isolated slab with 6 metal-atom layers built from bulk P42/nmc HfO2 in the (001) orientation, planes indexed using lattice constants 3.6, 3.6, 5.2 Å, after adsorption of 3 H2O on each face of the 25 Å² cell / r2SCAN+rVV10 (remark: not checked against measurements; the film left that phase as it relaxed, and what it became depends on the search; some molecules are loosely bound and turn easily; sensitive to the arrangement of H) / average metal–oxygen bond distance for O bonded to 3 cations on the side with the higher vacuum level: 2.07 Å / mean Bader charge q_B of oxygen with 3 cation neighbours at the face where the vacuum level is higher: -1.30 e / ⟨d(OH–cation)⟩ for OH bound to 1 cation (higher-vacuum-level surface): 2.13 Å / average net Bader charge of OH with 1 cation neighbor at the higher-vacuum-level surface: -0.69 e / average bond length of OH bonded to 2 cations on the surface with the higher vacuum level: 2.12 Å / average net Bader charge of OH with 2 cation neighbors at the higher-vacuum-level surface: -0.67 e
free-standing α-Al2O3(0001) thin film (corundum, R-3c, 8 cation layers), planes indexed using lattice constants 4.8, 4.8, 13.0 Å, after adsorption of 1 H2O on each face of the 20 Å² cell / r2SCAN+rVV10 (remark: not checked against measurements) / mean d(M–O_3c) at the surface: 1.80 Å / ⟨q_Bader⟩ of surface O_3c: -1.66 e / mean d(M–OH) for surface OH bonded to 1 cation: 1.70 Å / ⟨q_Bader⟩ of μ_1-OH at the surface: -0.82 e / mean bond distance from surface OH to its 3 neighbouring cations: 1.95 Å / average Bader charge on surface OH groups coordinated to 3 metal atoms: -0.87 e
substrate-free ZrO2 film with a thickness of 8 cation layers, cut parallel to the (011) plane of the polar Pca21 crystal, polar c direction, ε_∥ = +1.5% (biaxial), both faces bare, their signs taken from the polarization as cut / r2SCAN+rVV10 (remark: not checked against measurements; the film left that phase as it relaxed, and what it became depends on the search) / average bond length of 3-fold coordinated O at the negative polar surface: 2.17 Å / mean QTAIM charge of O coordinated by 3 cations at the negative-polarization surface: -1.32 e
substrate-free Hf0.5Zr0.5O2 film with a thickness of 6 cation layers, cut parallel to the (001) plane of the polar Pca21 crystal, polar axis c, Hf and Zr in alternate planes, with 2 × (O replaced by NH) on each face per 26 Å² cell, faces named by its polarization as cut / r2SCAN+rVV10 (remark: not checked against measurements; the film left that phase as it relaxed, and what it became depends on the search) / average bond length of 3-fold coordinated O at the positive polar surface: 2.07 Å / average Bader charge on O atoms bonded to 3 cations at the positively polarized surface: -1.29 e
6-cation-layer free-standing (0001) slab of hexagonal wurtzite ZnO (P63mc), (2×2) surface cell, NH2⁻ on the positive face and H⁺ on the negative face, 2 of each added per 36 Å² / r2SCAN+rVV10 (remark: not checked against measurements) / average bond length of 3-fold coordinated O at the negative polar surface: 1.89 Å / mean QTAIM charge of O coordinated by 3 cations at the negative-polarization surface: -1.25 e / average bond length of OH coordinated to 3 cations on the negatively polarized surface: 2.05 Å / average Bader charge q_B of OH bridging 3 cations on the negatively polarised face: -0.65 e
free-standing fluorite (Fm-3m) CeO2(110) slab with 8 cation layers, adsorbate density 4 H2O/42 Å² on each face / r2SCAN+rVV10 (remark: not checked against measurements) / mean d(M–O_3c) at the surface: 2.23 Å / ⟨q_Bader⟩ of surface O_3c: -1.12 e / mean d(M–OH) for surface OH bonded to 1 cation: 2.37 Å / ⟨q_Bader⟩ of μ_1-OH at the surface: -0.67 e / mean bond distance from surface OH to its 3 neighbouring cations: 2.48 Å / average Bader charge on surface OH groups coordinated to 3 metal atoms: -0.66 e
a free-standing (100) film of 8 cation layers cut from anatase (I41/amd) TiO2, 2×1 cell, with 4 HCl taken up on each face per 72 Å² cell / r2SCAN+rVV10 (remark: not checked against measurements) / mean d(M–O_3c) at the surface: 1.96 Å / ⟨q_Bader⟩ of surface O_3c: -1.17 e / mean bond distance from surface OH to its 2 neighbouring cations: 1.99 Å / average Bader charge on surface OH groups coordinated to 2 metal atoms: -0.60 e / mean d(M–H2O) for surface H2O bonded to 1 cation: 2.14 Å / ⟨q_Bader⟩ of μ_1-H2O at the surface: 0.05 e
free-standing α-Ga2O3(11-20) thin film (corundum, R-3c, 6 cation layers), planes indexed using lattice constants 5.0, 5.0, 13.4 Å, after adsorption of 2 H2O on each face of the 39 Å² cell / r2SCAN+rVV10 (remark: not checked against measurements) / mean d(M–O_3c) at the surface: 1.93 Å / ⟨q_Bader⟩ of surface O_3c: -1.28 e / mean d(M–O_4c) at the surface: 2.02 Å / ⟨q_Bader⟩ of surface O_4c: -1.31 e / mean d(M–OH) for surface OH bonded to 1 cation: 1.87 Å / ⟨q_Bader⟩ of μ_1-OH at the surface: -0.67 e